With AM05, we obtain for SrPbTi2S6 in P4/mmm (at 1 GPa) a calculated band gap of 0.00 eV.